{"compound": "monoclinic Co₅Ni₄Cu₂Ag", "space_group": "Cm", "method": "DFT-PBEsol", "remark": "doubtful: the cells may differ in a second way, such as a distortion that only some of them made, so their differences needn't come from the stated change", "energy relative to the composition-weighted average of Co₅Ni₄Cu₃ and Co₅Ni₄Ag₃ in their Cm forms [meV per atom]": 23.51}